Simulation summary

wurtzite ZnO (P63mc), Sn on Zn's site, charge +2, no free-carrier scattering, 1e20 defects/cm³, averaged over directions
functional: HSE06 (partly with r²SCAN force constants) + T-matrix and Boltzmann transport
remark: the same calculation in r2SCAN missed its lab check on dopants that give free carriers; the defect's scattering is probably a little low; the change in the bonds probably reaches beyond the atoms calculated
lattice thermal conductivity at 200 K: 57.0 W/(m K)
lattice thermal conductivity at 400 K: 28.1 W/(m K)
lattice thermal conductivity at 600 K: 18.2 W/(m K)

bare Mo(110), ordered monolayer of the alkyne C12H5F17 (R-C≡CH → RCC* + ½ H2, R = 1H,1H,2H,2H-perfluorodecyl), 2.86 molecules per nm², 1 per cell
functional: rev-vdW-DF2
remark: this kind of calculation missed its lab check
monolayer thickness (from the uncoated surface's top atom to the molecules', not counting H): 11.9 Å

gaseous HfOBr2⁻, doublet, anion of: dibromooxohafnium
functional: ωB97X-D3(BJ)
zero-point energy: 0.099 eV

cubic BAs (F-43m), Si on As's site, charge -1
functional: DFT (PBEsol)
distance from Si to B (the 4 nearest B): 2.03 Å
stretching force constant between Si and B (the 4 nearest B): 9.0 eV/Å²

amorphous 5:1:6 indium-gallium-zinc oxide, O atom (neighbours Zn at 1.95 Å (which has 4 O), Zn at 2.03 Å (4 O), Zn at 2.08 Å (3 O), In at 2.21 Å (5 O); 2.55 Å from the defect) at interstitial H (charge -1; as H on metal; nearest metals Zn at 1.7 Å, Zn at 1.8 Å, Zn at 2.7 Å, Zn at 3.1 Å and Zn at 3.2 Å)
functional: HSE06 ΔSCF on r²SCAN geometries
remark: not checked against measurements; a learned potential made the glass; usually not the lowest form at this charge; without the cell's charged background, about 0.2 eV higher per unit of positive charge
core-level O 1s binding-energy shift (relative to its element's mean in the defect-free film): -0.34 eV

amorphous Si3N4, surface groups: 4.3 NH2/nm² + 4.3 NH/nm², reaction N-[C4H8O]* + HfCp2Me2 → N-Hf(C5H5)2Me* + [C4H8O]Me* (HfCp2Me2 = bis(cyclopentadienyl)dimethylhafnium) at a full inhibitor layer of butanal (bound by butanal → C4H8O*; 0.9 per nm²), 1.16 nm² periodic slab model
functional: ωB97M-V//r²SCAN+rVV10
remark: not checked against measurements; a structure isn't fully relaxed; from a constrained structure, not a true saddle; its edge-sharing tetrahedra may be unusually reactive; one patch of a glass that a learned potential made; the slab has a lower form
transition-state energy (relative to the separated reactants): 3.79 eV
activation barrier (from the adsorbed state): 4.80 eV

amorphous 1:3:6 indium-gallium-zinc oxide, O atom (bonded to 2 In and 2 Zn; 2.92 Å from the defect) at an O vacancy holding one H (charge +1; as H on metal; the missing O was bonded to 2 In, 1 Ga and 1 Zn; nearest metals In at 1.8 Å, Zn at 2.2 Å, Ga at 2.2 Å, In at 2.5 Å and Zn at 3.4 Å)
functional: LAK on r²SCAN geometries
remark: such values missed their lab check; a learned potential made the glass; includes a lasting rearrangement of the glass
quadrupole coupling C_Q of ¹⁷O: -1.00 MHz

H-covered Ge(001)-2×1, with its top layer of Si, reaction H* + H* → H2(g) (recombinative desorption) with one atom from each of two neighbouring top atoms that aren't dimerised (SiH-H and SiH-H), 2.56 nm² simulation cell
functional: ωB97M-V//r²SCAN+rVV10
remark: r2SCAN+rVV10 missed its lab check on barriers; a lower path may exist
activation barrier: 3.14 eV
reverse barrier (from the adsorbed products): 2.75 eV

Al(110) + 8.9 Cl/nm² (adsorbed on the bare surface), reaction Cl(g) → Cl(surface), in-plane supercell area: 0.90 nm2
functional: r²SCAN+rVV10
remark: this method missed its lab check; a rebuilt layer, which a real surface needn't reach
mean reaction energy (from zero up to this coverage): -3.78 eV

pseudomorphic niobium on palladium (100)
functional: r²SCAN+rVV10
biaxial misfit strain (positive if stretched) (against its own bcc (100)): -16.5 %
biaxial misfit strain (positive if stretched) (against fcc (100) at the same volume per atom): -6.3 %

clean NiAl(110) slab, C atom (bonded to 3 H and N; one of 3 alike) of intact adsorbed NMe3, adsorbed at an areal density of 1.08/nm²
functional: r²SCAN on r²SCAN+rVV10 geometries
Bader charge of C (ground state): 0.27 e
range of the initial-state C 1s shifts over the like atoms (highest less lowest): 0.07 eV

rock salt AlN with Zn on 4.17% of the cation sites and V on 2.08% of the cation sites, stress-free, one quasi-random Al45Zn2VN48 cell
functional: HSE06 on r²SCAN+rVV10 geometries
remark: the same calculation in r2SCAN+rVV10 missed its lab check
energy relative to the wurtzite phase: 310.9 meV per formula unit